r²SCAN ΔSCF on r²SCAN+rVV10 geometries gives a C atom (in C12H33HfN4; bonded to 3 H and N; C-N 1.44 Å; one of 3 alike) of reacted Hf(NEtMe)4 (turned into C12H33HfN4 (with H from the slab, on O)) on OH-terminated amorphous SiO₂ (4.1 OH nm⁻²) (coverage 0.69 per nm²) (remark: not checked against measurements; one small patch, and a learned potential made the glass; the surface is metastable, as it has a lower form; other products may be lower) a carbon 1s core-electron binding-energy shift relative to C bonded to 3 H and N in gaseous Hf(NEtMe)4, averaged over 4 such atoms of -0.77 eV, an initial-state contribution to the C 1s core-level binding-energy shift relative to C bonded to 3 H and N in gaseous Hf(NEtMe)4, averaged over 4 such atoms of -0.10 eV and a final-state part of the C 1s binding-energy shift vs. the mean of 4 C atoms bonded to 3 H and N in gas-phase Hf(NEtMe)4 of -0.67 eV.